NbSe$_2$IBr [Cm, monoclinic]; r2SCAN+rVV10; formation energy per atom -0.8 eV/atom
Zn(N3)2 [I-42d]; r2SCAN, of the electrons alone, at long wavelengths; refractive index 1.554; birefringence 0.449
IrIn$_2$ [Fddd, orthorhombic]; DFT (r2SCAN); formation energy per atom -0.3 eV/atom
h-BN [P63/mmc]; derived from a calculation of masses (PBEsol's bands fitted to HSE06's, without spin-orbit coupling); limited electron m*$_{DOS}$ (HSE06) 2.20 m_0